Calculated properties

r²SCAN+D3(BJ) run on Pd₃Te₁₀Zr₂ (P1̄), neutral tellurium-site vacancy (VTe) (site 5 of 5), vs. pure elements, 30 atoms/cell (remark: doubtful: it includes the strain energy of another functional's geometry) finished: energy of formation = 1.35 eV